Computed values

When Cs4NaSnWO3F9 [R3m, rhombohedral] is calculated with r2SCAN, the formation energy from the elements is -2.87 eV per atom.
We ran r2SCAN on a CuZnTi4N3(0 0 1) slab [Cm, monoclinic] and found that its E_surf is 1.20 J/m2.
We ran r2SCAN+rVV10 on beryllium sulphate [R32, rhombohedral] and found that its exfoliation energy (E_exf) is 8.9 meV/Å².
When TaNi2Ru [Cmcm, orthorhombic] is calculated with PBEsol, the bulk elastic modulus is 266 GPa.
We ran r2SCAN+rVV10 on lanthanum oxytelluride [I4/mmm, tetragonal] and found that its formation energy from the elements is -3.34 eV per atom.
We ran r2SCAN on Ba2SrCu2Sc2O5Se2 [Cmmm, orthorhombic] and found that its volume per atom is 16.8 Å3/atom.
When Ti6Ta3C6Sb2Cl4 [C2/m, monoclinic] is calculated with r2SCAN, the density is 6.88 g/cc, the cohesive energy is 6.15 eV per atom and the DOS at EF is 0.294 per eV per atom.
When YWB4 [Pbam, orthorhombic] is calculated with r2SCAN+rVV10, the bulk elastic modulus is 232 GPa.